SrBiI (space group P4/nmm, No. 129) | PBE | formation enthalpy -1.17 eV atom⁻¹